{"compound": "ZnVTeO6", "space_group": "C2/c", "method": "r²SCAN", "mean atoms-in-molecules (AIM) basin volume for Zn [Å3]": 9.4, "mean atoms-in-molecules (AIM) basin volume for V [Å3]": 6.8, "mean atoms-in-molecules (AIM) basin volume for Te [Å3]": 8.5, "mean atoms-in-molecules (AIM) basin volume for O [Å3]": 12.4}
{"compound": "intermetallic WFeNi₂", "space_group": "No. 119", "method": "r²SCAN", "mean atoms-in-molecules (AIM) basin volume for W [Å3]": 14.1, "mean atoms-in-molecules (AIM) basin volume for Fe [Å3]": 10.8, "mean atoms-in-molecules (AIM) basin volume for Ni [Å3]": 11.2}
{"compound": "intermetallic TiCu₆Zn₆", "space_group": "No. 71", "method": "r²SCAN", "mean atoms-in-molecules (AIM) basin volume for Ti [Å3]": 12.3, "mean atoms-in-molecules (AIM) basin volume for Cu [Å3]": 12.8, "mean atoms-in-molecules (AIM) basin volume for Zn [Å3]": 13.9}
{"compound": "C₁₇H₈Br₂F₄O₂", "space_group": "No. 2", "method": "r²SCAN+rVV10", "mean atoms-in-molecules (AIM) basin volume for C [Å3]": 9.3, "mean atoms-in-molecules (AIM) basin volume for H [Å3]": 6.2, "mean atoms-in-molecules (AIM) basin volume for O [Å3]": 17.5, "mean atoms-in-molecules (AIM) basin volume for Br [Å3]": 31.9, "mean atoms-in-molecules (AIM) basin volume for F [Å3]": 15.8}
{"compound": "intermetallic Pt₅GaBi", "space_group": "No. 123", "method": "r²SCAN", "mean atoms-in-molecules (AIM) basin volume for Pt [Å3]": 18.3, "mean atoms-in-molecules (AIM) basin volume for Ga [Å3]": 10.1, "mean atoms-in-molecules (AIM) basin volume for Bi [Å3]": 20.4}
{"compound": "intermetallic PdPtSn", "space_group": "No. 194", "method": "r²SCAN", "mean atoms-in-molecules (AIM) basin volume for Pd [Å3]": 16.3, "mean atoms-in-molecules (AIM) basin volume for Pt [Å3]": 19.8, "mean atoms-in-molecules (AIM) basin volume for Sn [Å3]": 15.1}
{"compound": "silver gallium selenide (AgGa₂Se₄)", "space_group": "No. 82", "method": "r²SCAN+rVV10", "mean atoms-in-molecules (AIM) basin volume for Ag [Å3]": 22.0, "mean atoms-in-molecules (AIM) basin volume for Ga [Å3]": 14.5, "mean atoms-in-molecules (AIM) basin volume for Se [Å3]": 30.8}
{"compound": "BiAlSCl₄", "space_group": "No. 82", "method": "r²SCAN+rVV10", "mean atoms-in-molecules (AIM) basin volume for Bi [Å3]": 22.5, "mean atoms-in-molecules (AIM) basin volume for Al [Å3]": 4.5, "mean atoms-in-molecules (AIM) basin volume for S [Å3]": 29.1, "mean atoms-in-molecules (AIM) basin volume for Cl [Å3]": 32.5}
{"compound": "thallium manganese vanadium selenide (Tl₃Mn₂VSe₆)", "space_group": "No. 12", "method": "r²SCAN", "mean atoms-in-molecules (AIM) basin volume for Tl [Å3]": 27.9, "mean atoms-in-molecules (AIM) basin volume for Mn [Å3]": 11.7, "mean atoms-in-molecules (AIM) basin volume for V [Å3]": 11.2, "mean atoms-in-molecules (AIM) basin volume for Se [Å3]": 27.8}
{"compound": "sodium cobalt zirconium selenide (NaCoZrSe₃)", "space_group": "No. 11", "method": "r²SCAN", "mean atoms-in-molecules (AIM) basin volume for Na [Å3]": 10.1, "mean atoms-in-molecules (AIM) basin volume for Co [Å3]": 13.5, "mean atoms-in-molecules (AIM) basin volume for Zr [Å3]": 13.4, "mean atoms-in-molecules (AIM) basin volume for Se [Å3]": 32.9}
{"compound": "LaAu3Sb2", "space_group": "P-1", "method": "r²SCAN", "mean atoms-in-molecules (AIM) basin volume for La [Å3]": 22.0, "mean atoms-in-molecules (AIM) basin volume for Au [Å3]": 23.7, "mean atoms-in-molecules (AIM) basin volume for Sb [Å3]": 24.6}
{"compound": "Y₄BiSb₂As", "space_group": "No. 10", "method": "r²SCAN+rVV10", "mean atoms-in-molecules (AIM) basin volume for Y [Å3]": 16.7, "mean atoms-in-molecules (AIM) basin volume for Bi [Å3]": 42.1, "mean atoms-in-molecules (AIM) basin volume for Sb [Å3]": 41.8, "mean atoms-in-molecules (AIM) basin volume for As [Å3]": 36.7}
{"compound": "intermetallic LaPd₂Al₄", "space_group": "No. 62", "method": "r²SCAN", "mean atoms-in-molecules (AIM) basin volume for La [Å3]": 23.4, "mean atoms-in-molecules (AIM) basin volume for Pd [Å3]": 31.0, "mean atoms-in-molecules (AIM) basin volume for Al [Å3]": 11.6}
{"compound": "palladium silver telluride (Pd₄Ag₃Te)", "space_group": "No. 139", "method": "r²SCAN", "mean atoms-in-molecules (AIM) basin volume for Pd [Å3]": 16.6, "mean atoms-in-molecules (AIM) basin volume for Ag [Å3]": 16.0, "mean atoms-in-molecules (AIM) basin volume for Te [Å3]": 19.4}
{"compound": "AsPS3", "space_group": "Ima2", "method": "r²SCAN+rVV10", "mean atoms-in-molecules (AIM) basin volume for As [Å3]": 22.1, "mean atoms-in-molecules (AIM) basin volume for P [Å3]": 12.3, "mean atoms-in-molecules (AIM) basin volume for S [Å3]": 33.1}
{"compound": "PbBiCu₄FeS₆", "space_group": "No. 26", "method": "r²SCAN", "mean atoms-in-molecules (AIM) basin volume for Pb [Å3]": 23.0, "mean atoms-in-molecules (AIM) basin volume for Bi [Å3]": 23.2, "mean atoms-in-molecules (AIM) basin volume for Cu [Å3]": 13.2, "mean atoms-in-molecules (AIM) basin volume for Fe [Å3]": 11.1, "mean atoms-in-molecules (AIM) basin volume for S [Å3]": 23.4}
{"compound": "Cs₆U₅O₁₂(AsO₄)₄", "space_group": "No. 2", "method": "r²SCAN", "mean atoms-in-molecules (AIM) basin volume for Cs [Å3]": 37.3, "mean atoms-in-molecules (AIM) basin volume for U [Å3]": 14.5, "mean atoms-in-molecules (AIM) basin volume for As [Å3]": 8.0, "mean atoms-in-molecules (AIM) basin volume for O [Å3]": 16.9}
{"compound": "intermetallic WMo", "space_group": "No. 11", "method": "r²SCAN", "mean atoms-in-molecules (AIM) basin volume for W [Å3]": 16.5, "mean atoms-in-molecules (AIM) basin volume for Mo [Å3]": 15.1}
{"compound": "C₇H₁₁ClN₂O₂S", "space_group": "No. 2", "method": "r²SCAN+rVV10", "mean atoms-in-molecules (AIM) basin volume for C [Å3]": 8.3, "mean atoms-in-molecules (AIM) basin volume for H [Å3]": 5.5, "mean atoms-in-molecules (AIM) basin volume for O [Å3]": 14.2, "mean atoms-in-molecules (AIM) basin volume for N [Å3]": 13.5, "mean atoms-in-molecules (AIM) basin volume for S [Å3]": 25.3, "mean atoms-in-molecules (AIM) basin volume for Cl [Å3]": 34.8}
{"compound": "lithium iron tin oxide (Li₂FeSnO₄)", "space_group": "No. 15", "method": "r²SCAN+U", "mean atoms-in-molecules (AIM) basin volume for Li [Å3]": 3.2, "mean atoms-in-molecules (AIM) basin volume for Fe [Å3]": 9.4, "mean atoms-in-molecules (AIM) basin volume for Sn [Å3]": 9.7, "mean atoms-in-molecules (AIM) basin volume for O [Å3]": 14.0}
{"compound": "intermetallic ScCuAu₄Al₂", "space_group": "No. 166", "method": "r²SCAN", "mean atoms-in-molecules (AIM) basin volume for Sc [Å3]": 10.8, "mean atoms-in-molecules (AIM) basin volume for Cu [Å3]": 11.0, "mean atoms-in-molecules (AIM) basin volume for Au [Å3]": 24.0, "mean atoms-in-molecules (AIM) basin volume for Al [Å3]": 7.8}
{"compound": "C₁₂H₄O₂S₅", "space_group": "No. 2", "method": "r²SCAN+rVV10", "mean atoms-in-molecules (AIM) basin volume for C [Å3]": 10.5, "mean atoms-in-molecules (AIM) basin volume for H [Å3]": 6.0, "mean atoms-in-molecules (AIM) basin volume for O [Å3]": 18.0, "mean atoms-in-molecules (AIM) basin volume for S [Å3]": 20.8}
{"compound": "actinium silver fluoride (AcAgF₄)", "space_group": "No. 123", "method": "r²SCAN", "mean atoms-in-molecules (AIM) basin volume for Ag [Å3]": 19.7, "mean atoms-in-molecules (AIM) basin volume for Ac [Å3]": 21.3, "mean atoms-in-molecules (AIM) basin volume for F [Å3]": 14.8}
{"compound": "hafnium titanium gold nitride (HfTi₂AuN)", "space_group": "No. 123", "method": "r²SCAN", "mean atoms-in-molecules (AIM) basin volume for Hf [Å3]": 13.2, "mean atoms-in-molecules (AIM) basin volume for Ti [Å3]": 10.7, "mean atoms-in-molecules (AIM) basin volume for Au [Å3]": 28.9, "mean atoms-in-molecules (AIM) basin volume for N [Å3]": 11.5}